First-principles data

Fe2CoPd5 (#123) by DFT (PBE) → magnetic moment per atom 1.2 Bohr magnetons per atom
CoNiCu (#107) by SCAN → magnetic moment per atom 0.8 Bohr magnetons per atom
MnFeNi6 (#123), +1.5% biaxial strain in the (001) plane by DFT (PBE) → magnetic moment per atom 1.2 Bohr magnetons per atom
Zr6MnTe2 (#189), +3% biaxial strain in the (10-10) plane by r2SCAN meta-GGA → magnetic moment per atom 0.3 Bohr magnetons per atom